First-principles data

We ran r2SCAN+U on FeMg3O6 [R-3] and found that its shear modulus is 49.2 GPa, its Young's modulus is 132 GPa, its Poisson ratio is 0.34, its density is 3.64 g/cm³, its hydrostatic bulk modulus is 140 GPa and its universal anisotropy index is 0.58.
When YMg2Si2 [I4/mmm] is calculated with r2SCAN meta-GGA, the shear modulus is 37.6 GPa, the Young's modulus is 96.4 GPa, the Poisson ratio is 0.28, the density is 3.20 g/cm³, the hydrostatic bulk modulus is 73.3 GPa and the universal anisotropy index is 0.29.
When In4Pd2Y3 [P-6] is calculated with r2SCAN meta-GGA, the shear modulus is 37.3 GPa, the Young's modulus is 97.5 GPa, the Poisson ratio is 0.31, the density is 7.58 g/cm³, the hydrostatic bulk modulus is 83.0 GPa and the universal anisotropy index is 2.9.
We ran r2SCAN meta-GGA on CaMgAg2 [P4/mmm] and found that its shear modulus is 23.0 GPa, its Young's modulus is 60.0 GPa, its Poisson ratio is 0.31, its density is 5.40 g/cm³, its hydrostatic bulk modulus is 51.9 GPa and its universal anisotropy index is 0.99.
We ran r2SCAN meta-GGA on FePdPt6 [P4/mmm] and found that its shear modulus is 83.0 GPa, its Young's modulus is 224 GPa, its Poisson ratio is 0.35, its density is 18.6 g/cm³, its hydrostatic bulk modulus is 247 GPa and its universal anisotropy index is 0.44.
We ran r2SCAN+rVV10 on C14H10N6 [P-1] and found that its shear modulus is 5.3 GPa, its Young's modulus is 14.0 GPa, its Poisson ratio is 0.33, its density is 1.49 g/cm³, its hydrostatic bulk modulus is 13.1 GPa and its universal anisotropy index is 2.2.
When BGa3Ge3H4Na4O12 [P-43n] is calculated with r2SCAN meta-GGA, the shear modulus is 21.2 GPa, the Young's modulus is 56.1 GPa, the Poisson ratio is 0.32, the density is 3.20 g/cm³, the hydrostatic bulk modulus is 53.4 GPa and the universal anisotropy index is 0.52.
We ran r2SCAN meta-GGA on Ca2Cu [C2/m] and found that its shear modulus is 11.9 GPa, its Young's modulus is 30.8 GPa, its Poisson ratio is 0.29, its density is 2.61 g/cm³, its hydrostatic bulk modulus is 24.7 GPa and its universal anisotropy index is 0.56.
We ran r2SCAN meta-GGA on GaNb2Zn3 [R-3m] and found that its shear modulus is 105 GPa, its Young's modulus is 259 GPa, its Poisson ratio is 0.23, its density is 8.41 g/cm³, its hydrostatic bulk modulus is 158 GPa and its universal anisotropy index is 0.02.
We ran r2SCAN meta-GGA on AlCo2Ir2MgTi2 [P-4m2] and found that its shear modulus is 89.3 GPa, its Young's modulus is 231 GPa, its Poisson ratio is 0.29, its density is 9.84 g/cm³, its hydrostatic bulk modulus is 185 GPa and its universal anisotropy index is 0.57.
We ran r2SCAN meta-GGA on alpha-AgS2Sb [C2/c] and found that its shear modulus is 10.9 GPa, its Young's modulus is 28.7 GPa, its Poisson ratio is 0.31, its density is 5.02 g/cm³, its hydrostatic bulk modulus is 23.1 GPa and its universal anisotropy index is 1.1. Experimentally, AgS2Sb (C2/c) has a density of 5.26 g/cm³ (miargyrite).
When N2ScV [P63/mmc] is calculated with r2SCAN meta-GGA, the shear modulus is 197 GPa, the Young's modulus is 477 GPa, the Poisson ratio is 0.21, the density is 5.31 g/cm³, the hydrostatic bulk modulus is 272 GPa and the universal anisotropy index is 0.06.